Calculated properties

binary-encounter-Bethe (BEB) theory on G0W0 levels//ωB97X-D3(BJ) predicts that gaseous AlCl2(hmds) (name: (bis(trimethylsilyl)amido)dichloroaluminium) (remark: not checked against measurements) has a total ionization cross section at an incident electron energy of 70 eV of 37.0 Å², a total ionization cross section at an incident electron energy of 100 eV of 35.4 Å², a total ionization cross section at an incident electron energy of 200 eV of 27.3 Å², a total ionization cross section at an incident electron energy of 500 eV of 15.6 Å² and a total ionization cross section at an incident electron energy of 1000 eV of 9.38 Å².
binary-encounter-Bethe (BEB) theory on Hartree-Fock orbitals with an ωB97M-V threshold predicts that gaseous Hf(OMe)4(thf) (name: tetramethoxo(tetrahydrofuran)hafnium) (remark: not checked against measurements) has a total ionization cross section at an incident electron energy of 70 eV of 32.2 Å², a total ionization cross section at an incident electron energy of 100 eV of 32.2 Å², a total ionization cross section at an incident electron energy of 200 eV of 26.6 Å², a total ionization cross section at an incident electron energy of 500 eV of 16.1 Å² and a total ionization cross section at an incident electron energy of 1000 eV of 9.85 Å².
binary-encounter-Bethe (BEB) theory on Hartree-Fock orbitals with an ωB97M-V threshold predicts that gaseous WO2(NEt2)2 (name: bis(diethylamido)dioxotungsten) (remark: not checked against measurements) has a total ionization cross section at an incident electron energy of 70 eV of 30.4 Å², a total ionization cross section at an incident electron energy of 100 eV of 30.3 Å², a total ionization cross section at an incident electron energy of 200 eV of 24.7 Å², a total ionization cross section at an incident electron energy of 500 eV of 14.8 Å² and a total ionization cross section at an incident electron energy of 1000 eV of 9.07 Å².
binary-encounter-Bethe (BEB) theory on G0W0 levels//ωB97X-D3(BJ) gives gaseous Hf(SiMe3)Cl3 (name: trichloro(trimethylsilyl)hafnium) (remark: not checked against measurements) a total ionization cross section at an incident electron energy of 70 eV of 27.8 Å², a total ionization cross section at an incident electron energy of 100 eV of 26.5 Å², a total ionization cross section at an incident electron energy of 200 eV of 20.4 Å², a total ionization cross section at an incident electron energy of 500 eV of 11.6 Å² and a total ionization cross section at an incident electron energy of 1000 eV of 6.97 Å².
binary-encounter-Bethe (BEB) theory on G0W0 levels//ωB97X-D3(BJ) predicts that gaseous SiF(OH)2 (name: fluorodihydroxosilicon) (remark: not checked against measurements) has a total ionization cross section at an incident electron energy of 70 eV of 7.51 Å², a total ionization cross section at an incident electron energy of 100 eV of 7.70 Å², a total ionization cross section at an incident electron energy of 200 eV of 6.61 Å², a total ionization cross section at an incident electron energy of 500 eV of 4.14 Å² and a total ionization cross section at an incident electron energy of 1000 eV of 2.58 Å².
binary-encounter-Bethe (BEB) theory on G0W0 levels//ωB97X-D3(BJ) gives gaseous In(OAc) (name: (acetato)indium) (remark: not checked against measurements) a total ionization cross section at an incident electron energy of 70 eV of 12.3 Å², a total ionization cross section at an incident electron energy of 100 eV of 12.3 Å², a total ionization cross section at an incident electron energy of 200 eV of 10.4 Å², a total ionization cross section at an incident electron energy of 500 eV of 6.44 Å² and a total ionization cross section at an incident electron energy of 1000 eV of 4.01 Å².
binary-encounter-Bethe (BEB) theory on G0W0 levels//ωB97X-D3(BJ) gives gaseous As(OMe)2 (name: dimethoxoarsenic) (remark: not checked against measurements) a total ionization cross section at an incident electron energy of 70 eV of 13.3 Å², a total ionization cross section at an incident electron energy of 100 eV of 13.1 Å², a total ionization cross section at an incident electron energy of 200 eV of 10.5 Å², a total ionization cross section at an incident electron energy of 500 eV of 6.25 Å² and a total ionization cross section at an incident electron energy of 1000 eV of 3.80 Å².
binary-encounter-Bethe (BEB) theory on G0W0 levels//ωB97X-D3(BJ) gives gaseous YCl2(NHtBu) (name: (tert-butylamido)dichloroyttrium) (remark: not checked against measurements) a total ionization cross section at an incident electron energy of 70 eV of 25.6 Å², a total ionization cross section at an incident electron energy of 100 eV of 24.7 Å², a total ionization cross section at an incident electron energy of 200 eV of 19.3 Å², a total ionization cross section at an incident electron energy of 500 eV of 11.1 Å² and a total ionization cross section at an incident electron energy of 1000 eV of 6.71 Å².
binary-encounter-Bethe (BEB) theory on G0W0 levels//ωB97X-D3(BJ) gives gaseous CHF2CHF (name: 1,2,2-trifluoroethyl radical) (remark: not checked against measurements) a total ionization cross section at an incident electron energy of 70 eV of 7.14 Å², a total ionization cross section at an incident electron energy of 100 eV of 7.57 Å², a total ionization cross section at an incident electron energy of 200 eV of 6.82 Å², a total ionization cross section at an incident electron energy of 500 eV of 4.44 Å² and a total ionization cross section at an incident electron energy of 1000 eV of 2.81 Å².
binary-encounter-Bethe (BEB) theory on G0W0 levels//ωB97X-D3(BJ) predicts that gaseous AsH2Et (name: ethylarsine) (remark: not checked against measurements) has a total ionization cross section at an incident electron energy of 70 eV of 11.1 Å², a total ionization cross section at an incident electron energy of 100 eV of 10.5 Å², a total ionization cross section at an incident electron energy of 200 eV of 7.93 Å², a total ionization cross section at an incident electron energy of 500 eV of 4.49 Å² and a total ionization cross section at an incident electron energy of 1000 eV of 2.68 Å².
binary-encounter-Bethe (BEB) theory on G0W0 levels//ωB97X-D3(BJ) predicts that gaseous AgCl(NH3) (name: amminechlorosilver) (remark: not checked against measurements) has a total ionization cross section at an incident electron energy of 70 eV of 13.4 Å², a total ionization cross section at an incident electron energy of 100 eV of 13.1 Å², a total ionization cross section at an incident electron energy of 200 eV of 10.6 Å², a total ionization cross section at an incident electron energy of 500 eV of 6.36 Å² and a total ionization cross section at an incident electron energy of 1000 eV of 3.90 Å².
binary-encounter-Bethe (BEB) theory on G0W0 levels//ωB97X-D3(BJ) gives gaseous AlCl(PH3) (name: chloro(phosphine)aluminium) (remark: not checked against measurements) a total ionization cross section at an incident electron energy of 70 eV of 12.5 Å², a total ionization cross section at an incident electron energy of 100 eV of 11.4 Å², a total ionization cross section at an incident electron energy of 200 eV of 8.33 Å², a total ionization cross section at an incident electron energy of 500 eV of 4.57 Å² and a total ionization cross section at an incident electron energy of 1000 eV of 2.69 Å².
binary-encounter-Bethe (BEB) theory on G0W0 levels//ωB97X-D3(BJ) gives gaseous HfCl(NMe2)3 (name: chlorotris(dimethylamido)hafnium) (remark: not checked against measurements) a total ionization cross section at an incident electron energy of 70 eV of 34.4 Å², a total ionization cross section at an incident electron energy of 100 eV of 33.2 Å², a total ionization cross section at an incident electron energy of 200 eV of 26.1 Å², a total ionization cross section at an incident electron energy of 500 eV of 15.2 Å² and a total ionization cross section at an incident electron energy of 1000 eV of 9.20 Å².
binary-encounter-Bethe (BEB) theory on G0W0 levels//ωB97X-D3(BJ) predicts that gaseous Fe(acac)3 (name: tris(acetylacetonato)iron) (remark: not checked against measurements) has a total ionization cross section at an incident electron energy of 70 eV of 51.8 Å², a total ionization cross section at an incident electron energy of 100 eV of 51.4 Å², a total ionization cross section at an incident electron energy of 200 eV of 42.3 Å², a total ionization cross section at an incident electron energy of 500 eV of 25.6 Å² and a total ionization cross section at an incident electron energy of 1000 eV of 15.7 Å².